DFT (PBEsol) run on ZnGeN2 (P3m1) finished: density ρ = 5.983 g cm⁻³, average nearest-neighbor distance = 1.873 angstrom, a-axis length = 3.172 angstrom, unit cell dimension c = 5.289 angstrom, average first-shell bond length around the Ge site = 1.780 angstrom
DFT (PBEsol) run on ordered Mg₀.₅Hg₀.₅Sn₀.₅Ge₀.₅O₃ (R3) finished: density ρ = 7.451 g cm⁻³, average nearest-neighbor distance = 1.981 angstrom, a-axis length = 5.259 angstrom, unit cell dimension c = 14.30 angstrom, ⟨d⟩ from the Hg site to its 6 NNs = 2.411 angstrom
DFT (PBEsol) run on CoAgAl2 (P4/mmm), spins alternating (100) planes finished: density ρ = 6.742 g cm⁻³, average nearest-neighbor distance = 2.540 angstrom
DFT (LDA) run on NbMoN₂ (P3m1) finished: density ρ = 7.414 g cm⁻³, average nearest-neighbor distance = 1.948 angstrom, a-axis length = 3.079 angstrom, unit cell dimension c = 5.917 angstrom, ⟨d⟩ from the Mo site to its 4 NNs = 2.006 angstrom
PBE+D3(BJ) run on VSeTe (P6̄m2), P-6m2 order with 5% unlike pairs finished: density ρ = 6.600 g cm⁻³, average nearest-neighbor distance = 2.566 angstrom, a-axis length = 3.409 angstrom, unit cell dimension c = 25.75 angstrom
DFT (PBEsol) run on Ru₂SrPbO₆ (Amm2) finished: density ρ = 8.193 g cm⁻³, average nearest-neighbor distance = 2.090 angstrom, a-axis length = 7.393 angstrom, length of lattice vector b = 3.220 angstrom, unit cell dimension c = 10.10 angstrom, ⟨d⟩ from the Pb site to its 8 NNs = 2.563 angstrom
DFT (r2SCAN) run on ordered Ta₀.₇₅Nb₀.₂₅C (P6̄m2) finished: density ρ = 10.82 g cm⁻³, average nearest-neighbor distance = 2.143 angstrom, a-axis length = 3.712 angstrom, unit cell dimension c = 8.795 angstrom, ⟨d⟩ from the C site to its 4 NNs = 2.156 angstrom
DFT (PBE) run on SnZnNiCo (P4mm) finished: density ρ = 9.027 g cm⁻³, average nearest-neighbor distance = 2.602 angstrom, a-axis length = 3.106 angstrom, unit cell dimension c = 5.752 angstrom, ⟨d⟩ from the Co site to its 13 NNs = 2.772 angstrom
DFT (PBEsol) run on spinel nickel thioindate finished: density ρ = 4.955 g cm⁻³, average nearest-neighbor distance = 2.328 angstrom, a-axis length = 10.38 angstrom, ⟨d⟩ from the In site to its 6 NNs = 2.612 angstrom [experimental value: density 4.8 g/cm³ (inverse spinel), a = 10.464 Å (spinel)]
DFT (PBEsol) run on V₃AlO₆ (Pm) finished: density ρ = 4.608 g cm⁻³, average nearest-neighbor distance = 1.913 angstrom, a-axis length = 5.494 angstrom, length of lattice vector b = 3.077 angstrom, unit cell dimension c = 6.163 angstrom, ∠(a, c) of the conventional cell = 107.5 °
DFT (PBEsol) run on CuRh2O4 (Fd-3m), -1.5% uniaxial strain along [110] finished: density ρ = 7.287 g cm⁻³, average nearest-neighbor distance = 2.003 angstrom, shortest bond length from Rh to its first coordination sphere = 2.029 angstrom, distance from Rh to its farthest first-shell neighbor = 2.032 angstrom
PBE+D3(BJ) run on Sc2Bi2AsCl (P3m1) finished: density ρ = 6.826 g cm⁻³, average nearest-neighbor distance = 2.889 angstrom, a-axis length = 3.614 angstrom, unit cell dimension c = 26.60 angstrom, average first-shell bond length around the Sc site = 3.041 angstrom
DFT (PBE) run on Zn₂CdO₃ (Cmc2₁) finished: density ρ = 5.843 g cm⁻³, average nearest-neighbor distance = 2.034 angstrom, a-axis length = 3.380 angstrom, length of lattice vector b = 17.83 angstrom, unit cell dimension c = 5.493 angstrom, ⟨d⟩ from the Cd site to its 4 NNs = 2.225 angstrom
DFT (PBEsol) run on SnCd3O4 (P3m1) finished: density ρ = 6.526 g cm⁻³, average nearest-neighbor distance = 2.181 angstrom, a-axis length = 3.743 angstrom, unit cell dimension c = 10.90 angstrom, ⟨d⟩ from the Cd site to its 4 NNs = 2.285 angstrom
DFT (PBE) run on Co9Ag (Amm2) finished: density ρ = 9.160 g cm⁻³, average nearest-neighbor distance = 2.450 angstrom, a-axis length = 4.083 angstrom, length of lattice vector b = 12.86 angstrom, unit cell dimension c = 4.407 angstrom, ⟨d⟩ from the Ag site to its 12 NNs = 2.609 angstrom
DFT (PBE) run on CdSnSe2 (R-3m) finished: density ρ = 6.267 g cm⁻³, average nearest-neighbor distance = 2.923 angstrom, a-axis length = 4.198 angstrom, unit cell dimension c = 20.27 angstrom, ⟨d⟩ from the Cd site to its 6 NNs = 2.891 angstrom